DFT results

Q: What does ωB97M-V/SMD//B3LYP-D4 with no outer waters give for the aqueous equilibrium [La(H2O)9]³⁺ + C10H12N2O8⁴⁻ ⇌ [La(C10H12N2O8)(H2O)3]⁻ + 6 H2O (ligand, in any protonation state: ethylenediaminetetraacetate) (remark: this method missed its lab check; the method's mean absolute error on like measurements is 9.3 log units)?
A: The log10 of the binding constant at 25 °C is 36.9 and the standard Gibbs energy of reaction at 25 °C is -210.6 kJ/mol.